First-principles data

We ran transition-state theory on rev-vdW-DF2//r2SCAN+rVV10 on the reaction C2H3O2* + NH3 → AcOH + NH2* at a full inhibitor layer of acetic acid (bound by AcOH + OH* → C2H3O2* + H2O; 3.4 per nm²) on a-SiO2 with an OH site density of 4.1 sites/nm² (1.45 nm² slab cell, gas phase at 10 Pa) (remark: r2SCAN+rVV10 missed its lab check on layers' densities and losses; one patch of a glass that a learned potential made; the slab has a lower form) and found that its Arrhenius-form activation energy for release of the gaseous product from the surface at 250 °C is 0.44 eV and its log10 of the first-order rate constant for desorption of the gaseous product in s⁻¹ at 250 °C is 12.5.
We ran DFT-r2SCAN on polar orthorhombic (Pca21) ZrO2 with Dy on 18.8% of the cation sites and compensating vacancies on 4.69% of the O sites (stress-free, one quasi-random Zr26Dy6O61 cell, single domain, axis 1 the long one and 3 along the polarization as counted from fluorite) (remark: not checked against measurements; the polar phase is strongly distorted; a more distorted form of the stress-free polar phase is lower) and found that its elastic stiffness coefficient c44 (Voigt notation) is 64 GPa, its elastic stiffness coefficient c55 (Voigt notation) is 53 GPa and its elastic stiffness coefficient c66 (Voigt notation) is 73 GPa.
When an ordered monolayer of the phosphonic acid C2H7O3P (R-PO(OH)2 → RPO3H* + ½ H2, R = ethyl) on clean molybdenum (110) surface (coverage 3.58 molecules nm⁻², 1 per surface cell) is calculated with optB88-vdW on rev-vdW-DF2 geometries (remark: not checked against measurements; noisy by about 0.05 eV), the work function of the surface without the monolayer is 4.84 eV.
We ran DFT-r2SCAN on an O atom (bonded to 2 In and 1 Ga; to 3 In and 1 Ga without the defect; 3.24 Å from the defect) at an O vacancy holding one H (charge -1; as H on metal; the missing O was bonded to 2 In, 1 Ga and 1 Zn; nearest metals Zn at 2.1 Å, Ga at 2.2 Å, In at 2.6 Å, Ga at 3.2 Å and In at 3.2 Å) in amorphous InGaZnO4 with a low mass density of 4.75 g cm⁻³ (remark: such values missed their lab check; a learned potential made the glass; it may ionize in a larger cell; metals trap two of the electrons, and in HSE06 such forms are almost never as stable as charge +1; includes a lasting rearrangement of the glass) and found that its nuclear quadrupole coupling constant C_Q of ¹⁷O is 2.22 MHz and its η (EFG) is 0.85.
When a Br atom (bonded to Si, and to Ni of the surface) of intact adsorbed SiBr4 on clean NiSi(010) (Pnma setting, b the shortest axis) (0.89 nm⁻² coverage) is calculated with r2SCAN ΔSCF on r2SCAN+rVV10 geometries (remark: not checked against measurements; the thin slab distorts; the surface is metastable, as it has a lower form; at best metastable, as a reacted form is lower), the Br 3d5/2 XPS chemical shift referenced to Br bonded to Si in the free SiBr4 molecule after addition of the adsorbate-free surface's work function is -1.29 eV, the initial-state term of ΔEB(Br 3d5/2) relative to Br attached to Si in SiBr4 gas, after adding the work function Φ of the adsorbate-free surface is 1.06 eV and the Br 3d5/2 BE shift due to final-state effects, referenced to Br bound to Si in SiBr4 vapor (WF of the adsorbate-free surface added to the BE) is -2.35 eV.
When YPd2Si2 (I4/mmm) (after r2SCAN structural relaxation) is calculated with DFT-r2SCAN, the ρλ along the a axis at constant λ is 14.9 ×10⁻¹⁶ Ω m², the c-axis ρ₀λ figure of merit in the constant-mean-free-path approximation is 7.56 ×10⁻¹⁶ Ω m² and the ρ0λ from the directionally averaged conductivity in the constant-mean-free-path approximation is 11.3 ×10⁻¹⁶ Ω m².
We ran r2SCAN+rVV10//rev-vdW-DF2 on Ti(N(CH3)2)3Cp adsorbed on Al-terminated γ-TiAl(110) (remark: the same calculation in rev-vdW-DF2 missed its lab check; the slab's lower magnetic state isn't used) and found that its ΔEf (reference: Ti(N(CH3)2)3Cp gas) is -1.14 eV and its formation energy taking Ti(s), CH4(g), NH3(g) and H2(g) as the reference states is 9.52 eV.
We ran RPBE + transition-state theory with r2SCAN vibrations on Al3Y (P63/mmc) (0.2 at.% excess Y) (remark: the same calculation in r2SCAN missed its lab check on diffusion in compounds; a lower path may exist) and found that its activation energy for net-transport (non-tracer) diffusion of whole formula units in the basal plane at 300 °C is 2.62 eV, its log10[Df.u. (cm² s⁻¹)] for net mass transport, not tracer diffusion, at 100 °C, ⊥ c is -36.6, its log10[Df.u. (cm² s⁻¹)] for net mass transport, not tracer diffusion, at 300 °C, ⊥ c is -24.2 and its log10[Df.u. (cm² s⁻¹)] for net mass transport, not tracer diffusion, at 400 °C, ⊥ c is -20.8.
When CCHCHCHCHC* → 2 CHCHC* on Si-terminated Mo3Si(110) is calculated with RPBE//rev-vdW-DF2 (remark: not checked against measurements), the ΔE_rxn (species adsorbed separately) is -0.74 eV.
We ran r2SCAN-D4//ωB97X-D3(BJ) on the dissociation of gaseous TeO into Te and O atoms (remark: not checked against measurements) and found that its bond dissociation energy at 0 K is 3.97 eV.
When a pair of neutral Na and Pb atoms in vacuum (lowest-energy spin-unrestricted solution found) is calculated with scalar-relativistic r2SCAN, the spin-squared expectation value ⟨S²⟩ at 1.2 Å is 3.75, the spin-squared expectation value ⟨S²⟩ at 1.3 Å is 3.75, the spin-squared expectation value ⟨S²⟩ at 1.4 Å is 3.75, the spin-squared expectation value ⟨S²⟩ at 1.5 Å is 3.75, the spin-squared expectation value ⟨S²⟩ at 1.6 Å is 3.75 and the spin-squared expectation value ⟨S²⟩ at 1.8 Å is 3.75.
We ran r2SCAN+rVV10 on SiMe3(NHSiMe3) adsorbed on hydroxylated bixbyite Y2O3(111), with 3.1 bridging OH per nm² (adsorbed without dissociation, 0.52/nm²) and found that its total Bader charge summed over the adsorbate atoms, net of nuclear charge is -0.08 e and its adsorbate-induced shift of the vacuum level is -0.04 eV.